Within r2SCAN+rVV10, a surface Ru atom (bonded to 9 Ru, and to 2 O of the adsorbate; 0.1 Å above the adsorbate-free surface's top heavy atom) beside the adsorbed product of the step RuO4 → RuO3* + O* on clean Ru(0001) (coverage 0.99 × 10¹⁴ cm⁻²) (remark: the product may have lower forms) is found to have a shortest Ru–Ru bond length of 2.61 Å, a maximum bond distance r_max(Ru–Ru) of 2.86 Å, a min. Ru-O bond length (O in adsorbate) of 2.01 Å and a d_max(Ru–O_ads) of 2.22 Å.